First-principles data

Crystal & Case & Functional & Remark & Quadrupole coupling C_Q of ⁷¹Ga [MHz] & Field-gradient asymmetry η \\
\hline
amorphous InGaZnO4 of low density (5.53 g/cm³) & Ga atom (bonded to 5 O; 3.67 Å from the defect) at interstitial H (charge -1; as H on metal; nearest metals In at 1.9 Å, In at 2.0 Å, Zn at 2.2 Å, Ga at 3.2 Å and Zn at 3.3 Å) & r2SCAN & such values missed their lab check; a learned potential made the glass; usually not the lowest form at this charge & -23.0 & 0.39 \\